{"compound": "Ti in place of one N atom 0.8 Å below the N-terminated ε-TaN(10-11) surface", "system": "Ti relaxes off the site", "method": "rev-vdW-DF2", "remark": "this method missed its lab check on pure metals; reference state: metastable, as a structure with a displaced host atom lies over 1 eV lower", "energy of segregation from the corresponding site 4.8 Å deep to this site (negative if favorable) [eV]": -6.39}
{"compound": "single W atom on freestanding graphene with a divacancy reconstructed into three pentagons and three heptagons", "system": "relaxed adsorbed position, 70 atoms per periodic cell of the sheet", "method": "r2SCAN+rVV10", "vacuum level on the atom's side minus Fermi level [eV]": 4.42}
{"compound": "gas-phase dissociative electron attachment e⁻ + Mo(NtBu)(NMe2) → Mo(NMe2) + NtBu⁻", "method": "B2GP-PLYP-D3(BJ)//ωB97X-D3(BJ)", "remark": "not checked against measurements", "reaction threshold energy from thermochemistry at 0 K [eV]": 4.83}
{"compound": "[MoO3(C2H4NO2)(OH)]²⁻ in aqueous solution", "system": "distorted trigonal bipyramidal, singlet, ligand bound by 1 amine N; ligand, in any protonation state: glycinate", "method": "ωB97M-V/SMD//B3LYP-D4 with no outer waters", "IAO partial charge of Mo [e]": 1.83, "intrinsic atomic orbital charge on the glycinate ligand [e]": -0.79, "mean IAO partial charge per oxo oxygen [e]": -0.84, "net IAO charge on coordinated hydroxide [e]": -0.54, "q_IAO(most positive H) [e]": 0.370}
{"compound": "beryllium- and tin-codoped wurtzite GaN, with 8.33% and 8.33% of cation sites occupied, respectively", "system": "no applied stress, one SQS realization with cell contents Ga40Be4Sn4N48", "method": "r2SCAN meta-GGA", "remark": "not checked against measurements", "static relative permittivity ε_r normal to c at constant strain": 10.20, "ε_∥(0) for E ∥ c at fixed strain": 11.46}
{"compound": "InGaZnO4 (amorphous, quench rate = 270 K/ps)", "system": "O atom (bonded to 1 In, 1 Ga and 1 Zn at 1.84 to 2.08 Å), sample 8, generated by quenching, no defect introduced", "method": "HSE06 on r2SCAN geometries", "remark": "such values missed their lab check; a learned potential made the glass", "¹⁷O NMR quadrupolar coupling parameter C_Q [MHz]": 4.49}
{"compound": "m-zirconia", "system": "molybdenum-for-zirconium substitution, net magnetization 2 μB (q = 0), 3 μB (q = -1)", "method": "HISS + one-dimensional multiphonon theory with HSE06 coupling", "remark": "from an extrapolated curve; such values missed their lab check badly, and real capture can be far faster", "direct non-radiative multiphonon capture cross-section for electrons at 300 K, defect initially in charge state 0 [cm²]": 6.2e-16}
{"compound": "a-InGaZnO (In:Ga:Zn = 1:3:2)", "system": "Ga atom (neighbours O at 1.87, 1.89 and 1.90 Å; H at 1.56 Å; nearest metal Ga at 2.93 Å; 1.56 Å from the defect) at an O vacancy holding two H (charge +2; as one H on metal and a hydroxyl; the missing O was bonded to 1 In, 1 Ga and 2 Zn; nearest metals Ga at 1.7 Å, Zn at 2.1 Å, Zn at 2.3 Å, In at 2.8 Å and Ga at 3.5 Å)", "method": "HSE06 ΔSCF on r2SCAN geometries", "remark": "not checked against measurements; a learned potential made the glass; without the cell's charged background, about 0.2 eV higher per unit of positive charge", "Ga 2p chemical shift in binding energy, referenced to the average of all Ga sites in the defect-free film [eV]": 0.79}